Simulation summary

- the gas-phase ion-pair formation e⁻ + AsH2(NMe2) → AsH2⁻ + NMe2⁺ (rearranged) + e⁻: r²SCAN-D4//ωB97X-D3(BJ) (remark: not checked against measurements) thermochemical threshold at 0 K 6.85 eV
- ZB GaAs, As–H complex (As_Ga–H_i), charge -1, C3v symmetry, atom: the defect's H, with 1 As as neighbours: DFT (r2SCAN) highest local vibrational mode (LVM) frequency with only this atom allowed to move 1860 cm⁻¹, second-highest vibrational wavenumber from the single-atom partial Hessian (all other atoms frozen) 784 cm⁻¹, lowest principal Einstein frequency of the atom with the rest of the lattice held fixed 783 cm⁻¹
- Al2O3 (amorphous, 7.2 surface OH per nm²), Cl atom (bonded to Mo) of intact adsorbed MoCl5, θ = 0.90 nm⁻²: r²SCAN on r²SCAN+rVV10 geometries (remark: one small patch, and a learned potential made the glass; the surface is metastable, as it has a lower form) Q_Bader of Cl (ground state) -0.37 e
- amorphous In-Ga oxide (In:Ga = 1:5), In atom (bonded to 6 O; 3.87 Å from the defect) at an O vacancy (charge +2; the missing O was bonded to 3 Ga; nearest metals Ga at 1.4 Å, Ga at 2.2 Å, Ga at 2.4 Å, Ga at 3.4 Å and Ga at 3.5 Å): DFT (r2SCAN) (remark: such values missed their lab check, which had only other elements; a learned potential made the glass; the structure isn't a minimum in HSE06; includes a lasting rearrangement of the glass) ¹¹⁵In NQCC (C_Q) 186 MHz, ηQ 0.47